Computed values

When SnSiC (P-3m1) is calculated with PET-OMat-S (machine-learned potential), the elastic modulus C44 is 37.77 GPa, the νH is 0.242, the polycrystalline longitudinal sound velocity is 5.847 km/s, the polycrystalline shear wave velocity is 3.409 km/s and the Debye temperature from elastic wave velocities is 428.1 K.
When the Zr-Ni-Pd compound Zr4NiPd (I422, No. 97) is calculated with MACE-MPA-0 (machine-learned potential), the elastic modulus C44 is 31.87 GPa, the νH is 0.390, the polycrystalline longitudinal sound velocity is 4.527 km/s, the polycrystalline shear wave velocity is 1.925 km/s and the Debye temperature from elastic wave velocities is 240.1 K.
When the Ti-Ta-Sn compound Ti3TaSn2 (P-3m1, No. 164) is calculated with PET-MAD-S 1.6 (machine-learned potential), the elastic modulus C44 is 48.39 GPa, the νH is 0.295, the polycrystalline longitudinal sound velocity is 4.994 km/s, the polycrystalline shear wave velocity is 2.691 km/s and the Debye temperature from elastic wave velocities is 340.8 K.
When the silver gold selenide Ag3AuSe2 (R32, No. 155) is calculated with PET-MAD-S 1.6 (machine-learned potential), the elastic modulus C44 is 3.23 GPa, the νH is 0.429, the polycrystalline longitudinal sound velocity is 2.673 km/s, the polycrystalline shear wave velocity is 0.940 km/s and the Debye temperature from elastic wave velocities is 112.8 K.
When the Ru-Al-Cu compound Ru2AlCu (R-3m, No. 166) is calculated with PET-OMat-S (machine-learned potential), the elastic modulus C44 is 69.10 GPa, the νH is 0.327, the polycrystalline longitudinal sound velocity is 5.758 km/s, the polycrystalline shear wave velocity is 2.919 km/s and the Debye temperature from elastic wave velocities is 408.0 K.
We ran MACE-MPA-0 (machine-learned potential) on the calcium iridium oxide CaIr2O6 (P-31m, No. 162) and found that its elastic modulus C44 is 27.21 GPa, its νH is 0.344, its polycrystalline longitudinal sound velocity is 4.306 km/s, its polycrystalline shear wave velocity is 2.101 km/s and its Debye temperature from elastic wave velocities is 294.5 K.
We ran SevenNet-0 (machine-learned potential) on KZn2BO3Br2 (R32, No. 155) and found that its elastic modulus C44 is 5.96 GPa, its νH is 0.314, its polycrystalline longitudinal sound velocity is 3.701 km/s, its polycrystalline shear wave velocity is 1.928 km/s and its Debye temperature from elastic wave velocities is 224.6 K.
We ran PET-OMat-S (machine-learned potential) on the Sc-Hf-Pd compound Sc2HfPd (P4/mmm, No. 123) and found that its elastic modulus C44 is 46.75 GPa, its νH is 0.316, its polycrystalline longitudinal sound velocity is 4.113 km/s, its polycrystalline shear wave velocity is 2.134 km/s and its Debye temperature from elastic wave velocities is 259.5 K.
When the Hf-Pd-Au compound Hf2PdAu3 (P4mm, No. 99) is calculated with PET-OMAD-S (machine-learned potential), the elastic modulus C44 is 70.00 GPa and the νH is 0.353.
When ScNiGe (P63mc) is calculated with PET-OMat-S (machine-learned potential), the elastic modulus C44 is 63.02 GPa, the νH is 0.279, the polycrystalline longitudinal sound velocity is 5.543 km/s, the polycrystalline shear wave velocity is 3.068 km/s and the Debye temperature from elastic wave velocities is 405.5 K.
When the calcium tungsten oxide CaWO4 (I4_1/a, No. 88) is calculated with DFT-PBEsol, the elastic modulus C44 is 28.00 GPa, the νH is 0.342, the polycrystalline longitudinal sound velocity is 4.395 km/s, the polycrystalline shear wave velocity is 2.152 km/s and the Debye temperature from elastic wave velocities is 307.2 K. In experiments on it, the C44 is 33.7 GPa (scheelite, single crystal, 298 K), the Poisson's ratio is 0.29, the longitudinal speed of sound is 4.616 km/s (tetragonal, 293 K, Hill average of single-crystal elastic constants), the transverse speed of sound is 2.472 km/s (tetragonal, 293 K, Hill average of single-crystal elastic constants) and the Debye temperature is 349.1 K (tetragonal, 293 K, from elastic constants, Hill average of measured adiabatic single-crystal elastic constants).
We ran SevenNet-l3i5 (machine-learned potential) on the barium palladium bismuth oxide BaPdBi2O6 (R3, No. 146) and found that its elastic modulus C44 is 23.15 GPa, its νH is 0.331, its polycrystalline longitudinal sound velocity is 3.641 km/s, its polycrystalline shear wave velocity is 1.832 km/s and its Debye temperature from elastic wave velocities is 237.6 K.